Computed values

## monoclinic ordered Hf<sub>0.5</sub>Ti<sub>1.5</sub>Rh<sub>3</sub> in #11
r²SCAN results
Hf 5d orbital occupancy per atom: 2.8
E<sub>F</sub>-referenced center of mass of the occupied Hf 5d partial DOS: -2.97 eV
Ti 3d orbital occupancy per atom: 2.7
E<sub>F</sub>-referenced center of mass of the occupied Ti 3d partial DOS: -2.84 eV
Rh 4d orbital occupancy per atom: 8.3
E<sub>F</sub>-referenced center of mass of the occupied Rh 4d partial DOS: -3.09 eV

## monoclinic In<sub>4</sub>Br<sub>7</sub> in #15
r2SCAN+rVV10 results
In 5s orbital occupancy per atom: 1.6
centroid of the occupied In 5s PDOS (E<sub>VBM</sub> = 0): -2.93 eV
In 5p orbital occupancy per atom: 1.0
Br 4p orbital occupancy per atom: 5.3
centroid of the occupied Br 4p PDOS (E<sub>VBM</sub> = 0): -2.23 eV

## orthorhombic Mo1 O5 U1 in Pcca, #54
r2SCAN+U results
O 2p orbital occupancy per atom: 4.7
centroid of the occupied O 2p PDOS (E<sub>VBM</sub> = 0): -3.70 eV

## Ba3Sb2O in Pbam
r2SCAN+rVV10 results
Ba 5p orbital occupancy per atom: 5.9
centroid of the occupied Ba 5p PDOS (E<sub>VBM</sub> = 0): -13.18 eV
Sb 5s orbital occupancy per atom: 1.8
centroid of the occupied Sb 5s PDOS (E<sub>VBM</sub> = 0): -8.51 eV
Sb 5p orbital occupancy per atom: 4.4
centroid of the occupied Sb 5p PDOS (E<sub>VBM</sub> = 0): -1.61 eV

## orthorhombic CaCo<sub>2</sub>B<sub>6</sub> in #71
r²SCAN results
Co 3d orbital occupancy per atom: 7.8
E<sub>F</sub>-referenced center of mass of the occupied Co 3d partial DOS: -2.61 eV
B 2p orbital occupancy per atom: 2.6
E<sub>F</sub>-referenced center of mass of the occupied B 2p partial DOS: -5.17 eV

## SnTeSe3 in P63mc
r2SCAN+rVV10 results
Sn 5s orbital occupancy per atom: 1.8
E<sub>F</sub>-referenced center of mass of the occupied Sn 5s partial DOS: -6.12 eV
Sn 5p orbital occupancy per atom: 1.9
Te 5s orbital occupancy per atom: 2.0
E<sub>F</sub>-referenced center of mass of the occupied Te 5s partial DOS: -12.03 eV
Te 5p orbital occupancy per atom: 3.3

## orthorhombic AgPdPtO<sub>4</sub> in #74
r²SCAN results
Ag 4d orbital occupancy per atom: 9.8
centroid of the occupied Ag 4d PDOS (E<sub>VBM</sub> = 0): -2.17 eV
Pd 4d orbital occupancy per atom: 8.3
centroid of the occupied Pd 4d PDOS (E<sub>VBM</sub> = 0): -3.14 eV
Pt 5d orbital occupancy per atom: 7.6
centroid of the occupied Pt 5d PDOS (E<sub>VBM</sub> = 0): -4.05 eV

## tetragonal Ba<sub>7</sub>Bi<sub>2</sub>AsO<sub>2</sub> in #139
r2SCAN+rVV10 results
Ba 5p orbital occupancy per atom: 5.9
E<sub>F</sub>-referenced center of mass of the occupied Ba 5p partial DOS: -14.77 eV
Bi 6s orbital occupancy per atom: 1.8
E<sub>F</sub>-referenced center of mass of the occupied Bi 6s partial DOS: -10.76 eV
Bi 6p orbital occupancy per atom: 4.8
E<sub>F</sub>-referenced center of mass of the occupied Bi 6p partial DOS: -2.26 eV

## orthorhombic gadolinium oxynitrate in #39
r2SCAN+rVV10 results
O 2p orbital occupancy per atom: 4.5
centroid of the occupied O 2p PDOS (E<sub>VBM</sub> = 0): -2.82 eV

## monoclinic Pb(HF<sub>2</sub>)F<sub>3</sub> in #15
r2SCAN+rVV10 results
F 2p orbital occupancy per atom: 5.5
centroid of the occupied F 2p PDOS (E<sub>VBM</sub> = 0): -1.39 eV

## Zr4GaN2 in Cmcm
r²SCAN results
Zr 4d orbital occupancy per atom: 2.8
E<sub>F</sub>-referenced center of mass of the occupied Zr 4d partial DOS: -2.63 eV
Ga 4s orbital occupancy per atom: 1.1
E<sub>F</sub>-referenced center of mass of the occupied Ga 4s partial DOS: -6.95 eV
Ga 4p orbital occupancy per atom: 2.4
E<sub>F</sub>-referenced center of mass of the occupied Ga 4p partial DOS: -2.35 eV

## orthorhombic Ti<sub>2</sub>TaPt<sub>5</sub> in #72
r²SCAN results
Ti 3d orbital occupancy per atom: 2.8
E<sub>F</sub>-referenced center of mass of the occupied Ti 3d partial DOS: -2.63 eV
Ta 5d orbital occupancy per atom: 3.9
E<sub>F</sub>-referenced center of mass of the occupied Ta 5d partial DOS: -3.68 eV
Pt 5d orbital occupancy per atom: 8.9
E<sub>F</sub>-referenced center of mass of the occupied Pt 5d partial DOS: -4.15 eV